When an O vacancy with 2 neighboring O replaced by 2 N, near the a-HfO2/a-In2O3 interface (2.4 Å into the a-In2O3 from interface 1) is calculated with r²SCAN (remark: one site in one model; shallow levels aren't counted; the defect moves or rebonds away from this site; a more oxidized form may be more stable), the stable charge state q at EF = EV (amorphous In2O3) is 6 e and the q at EF = E_CBM of amorphous In2O3 is 5 e.